Calculated properties

Mo2NaO4 [P-1], temperature: 900, bands: hse06, carriers: electrons, doping: 19 by strained cells' levels (r²SCAN, without spin-orbit coupling) -> electrons' deformation potential 1.7 eV
Al2BeSe4 [I-4], (100)-oriented surface by r²SCAN+rVV10 -> surface energy 0.71 J/m2
AlTi3C2 MAX phase, spin-orbit: if heavy by r2SCAN -> phonon-limited resistivity at 300 K along the best direction in r2SCAN, with any correction for spin-orbit coupling 12.36 μΩ cm, ratio of the highest to the lowest resistivity by direction in r2SCAN, with any correction for spin-orbit coupling 5.21, phonon-limited resistivity at 77 K by Ziman's formula 1.03 μΩ cm, rise of the phonon-limited resistivity with temperature at 300 K in r2SCAN, with any correction for spin-orbit coupling 0.457 % per K, Drude lifetime of the electrons at 300 K in r2SCAN, with any correction for spin-orbit coupling 26.6 fs, plasma energy in r2SCAN, with any correction for spin-orbit coupling 3.29 eV
Re4VTa5 [P4/mmm], (001)-oriented surface by PBEsol -> surface energy 3.55 J/m2
Mn2Rb4Cs2O5 [P42/mnm], temperature: 300 by Boltzmann equation in r²SCAN+U -> mean width of the phonons, as a share of their frequency, at 300 K by the Boltzmann equation in r2SCAN+U 25.96 %
MgZn2O3 [P3m1], temperature: 300 by Boltzmann equation in PET-MAD, on a structure that the potential relaxed and DFT didn't -> share of the lattice thermal conductivity that is tunnelling between modes at 300 K by the Boltzmann equation in a learned potential 0.81 %, share of the heat-carrying phonons' scattering that is by four-phonon collisions at 300 K by the Boltzmann equation in a learned potential 8.1 %, free path beyond which half of the heat is carried at 300 K by the Boltzmann equation in a learned potential 71.4 nm, lattice thermal conductivity along a at 300 K by the Boltzmann equation in a learned potential 38.95 W/(m K), lattice thermal conductivity along b at 300 K by the Boltzmann equation in a learned potential 38.95 W/(m K), lattice thermal conductivity along c at 300 K by the Boltzmann equation in a learned potential 19.04 W/(m K)
IrV6Si [F4132], (110)-oriented surface by r2SCAN -> surface energy 3.20 J/m2
BC2P [I-42d] by an optimally tuned hybrid (PBE-based) -> calculated excess of the least direct gap over the band gap, by the optimally tuned hybrid 0.00 eV, tuned share of exact exchange at short range 24.0 %, spread of the Wannier function that it's tuned on 1.80 Å²